Simulation summary

[r2SCAN+rVV10] ZnCrAlS4 (Imma), neutral point defect V_S (next to 1 Al, 2 Cr and 1 Zn), 28-atom supercell, referenced to the pure elements: defect formation energy = 4.08 eV
[OFR2] Zr6C3N2 (C2/m) (remark: doubtful: it includes the strain energy of another functional's geometry): heat of formation = -1.40 eV atom⁻¹
[DFT (PBEsol)] Co2Hf3Ge4 (C2/m): volume = 15.7 Å3/atom
[SOGGA] WTi2SiC4 (P3m1): mean density of states in a window of roughly ±0.2 eV centred on EF = 0.332 states/eV per atom
[mBEEF] Ti5Ta (P-62m), substitutional vanadium on the Ta site, 1/6 substitution: mean density of states in a window of roughly ±0.4 eV centred on EF = 1.351 states/eV per atom
[DFT (PBEsol)] Ti3In (Fm-3m), (110) surface, 6.9 Å film (remark: doubtful: the cell's symmetry or starting geometry may have kept it from a lower structure): largest single-site spin moment (m_max) = 1.215 μB
[DFT (r2SCAN)] MgMn2Pd5 (I4/mmm): lattice parameter along the a axis = 4.064 Å, c = 14.55 Å
[DFT (r2SCAN)] MnFe2Pd2Ni7 (P-4m2), point defect Pt_Pd, 1/8 substitution: mean density of states in a window of roughly ±0.4 eV centred on EF = 0.542 states/eV per atom, near-EF spin polarization = -48.26 %, total magnetization of the cell = 64.26 μB, largest single-site spin moment (m_max) = 3.886 μB
[DD-RSH-CAM] Ni3CdO7 (R-3): calculated bandgap energy = 3.09 eV
[MVS] Cd2V2O7 (C2/m): hole effective mass mh* harmonically averaged over directions = 2.126 mₑ
[MACE-MPA-0 (machine-learned potential)] AgAlSiTe4 (I-4): bulk elastic modulus = 28 GPa
[MS1] Nb2AgF12, 2D sheet: work function Φ = 8.31 eV
[WC] Y2Co3Rh (R-3m) (remark: not the ground state): mean density of states in a window of roughly ±0.4 eV centred on EF = 1.127 states/eV per atom, near-EF spin polarization = -32.21 %, largest single-site spin moment (m_max) = 0.897 μB
[r2SCAN+SOC] MgLaSn (P4/nmm): mean density of states in a window of roughly ±0.2 eV centred on EF = 0.863 states/eV per atom
[rVV10] Hf2TaSn2Se10 (C2/m), 2D sheet, 1 monolayer: mean density of states in a window of roughly ±0.2 eV centred on EF = 0.187 states/eV per atom
[HISS] Ta3Sn (Pm-3n): mean density of states in a window of roughly ±0.4 eV centred on EF = 0.730 states/eV per atom
[DFT (r2SCAN)] BaFe2Si2 (I4/mmm), (101) surface, 7.6 Å film (remark: doubtful: the reference from which the result counts may be unsound): γ_surf = 0.55 J m-2
[optB88-vdW] Zr2AuB2(110) surface (Cmmm), film 9.1 angstroms in thickness (remark: doubtful: it includes the strain energy of another functional's geometry): γ_surf = 2.63 J m-2
[MVS] BaSbAs (P3m1), (11-20) surface, 9.6 Å film: mean density of states in a window of roughly ±0.2 eV centred on EF = 0.404 states/eV per atom
[rev-vdW-DF2] Zr2MoGe2 (P4/mbm), (100) surface, 13.6 Å film: work function Φ = 4.12 eV
[HSEsol] CaIrIn4(001) surface (Pmma), film 14.9 angstroms in thickness (remark: doubtful): mean density of states in a window of roughly ±0.2 eV centred on EF = 0.443 states/eV per atom
[hybrid DFT (HSE06)] HfZr3TiN5 (I4mm), point defect O_N (next to 4 Hf and 2 Zr), 1/25 substitution: substitution energy E_sub = -1.04 eV
[DFT (r2SCAN)] VWIrRh5 (Amm2): bulk elastic modulus = 307 GPa
[DFT (r2SCAN)] Sc2HfS4 (Cmmm), neutral point defect V_S (4-fold site), 28-atom supercell: mean density of states in a window of roughly ±0.4 eV centred on EF = 0.422 states/eV per atom